NiAs-type aluminium phosphide in P6_3/mmc by r²SCAN (remark: without LO-TO splitting) → highest-frequency Γ mode without LO–TO splitting 456 cm-1
LiBaAs in P-6m2, +2.4% biaxial strain in the (0001) plane, other dimensions held by SevenNet-l3i5 (machine-learned potential) (remark: without LO-TO splitting) → highest-frequency Γ mode without LO–TO splitting 284 cm-1
beta-NiZn in Pm-3m by GGA-PBEsol (remark: without LO-TO splitting) → highest-frequency Γ mode without LO–TO splitting 251 cm-1
N4 Nb1 Ti2 V1 in C2/m by MACE-MPA-0 (machine-learned potential) (remark: without LO-TO splitting) → highest-frequency Γ mode without LO–TO splitting 567 cm-1